crystal  system  functional  remark  result
amorphous SiO₂ with 4.1 OH/nm²  reaction O-H* + SiHCl3 → O-SiHCl2* + HCl, simulation cell cross-section 1.45 nm²  ωB97M-V//r2SCAN+rVV10 with a CCSD(T) cluster correction  r2SCAN+rVV10 missed its lab check on barriers; one patch of a glass that a learned potential made; the reference surface relaxed to a lower form; the slab has a lower form  transition-state energy relative to the separated reactants 0.28 eV
clean CoSi₂(111) surface with Si–Co–Si trilayer termination  C atom (bonded to O and Co; C-O 1.14 Å, C-Co 1.80 Å; one of 2 alike) of intact adsorbed Co(CO)3(NO), surface concentration Γ = 0.91 nm⁻²  r2SCAN on r2SCAN+rVV10 geometries  at best metastable, as a reacted form is lower  Bader charge on C in the ground state 1.04 e; final-state Bader charge of C, including the core-hole charge 0.41 e; change in adsorbate Bader electron population from the ground state to the core-hole state (overestimates electron transfer) 0.85
Si(100)-(2×1), with one OH and one H on each dimer, and every OH on the same side of the row  surface O atom (bonded to Si, and to Hf of the adsorbate; 0.2 Å above the adsorbate-free surface's top heavy atom) beside reacted Hf(NEtMe)4 (turned into C12H33HfN4 (with H from the slab, on O)), coverage 0.42 per nm²  r2SCAN ΔSCF on r2SCAN+rVV10 geometries  its lab check passed, but had no case like this; other products may be lower  O 1s XPS peak position on a binding-energy scale zeroed at the adsorbate-free surface's vacuum level and calibrated with one measured line 534.66 eV
perovskite cell of 8 CaTiO₃ units with 4 of its titanium atoms replaced by zirconium  space group P1, single quasi-random configuration, relaxed stress-free cell, referred to pseudocubic axes a ≤ b ≤ c  DFT (PBEsol)  not checked against measurements  a-axis length 3.903 Å; b-axis length 3.904 Å; c 3.918 Å; V_cell/Z 59.66 Å3; mean bridging-anion bond angle between neighbouring octahedra 148.4 degrees; maximum deviation of the cell angles from 90° 1.7 degrees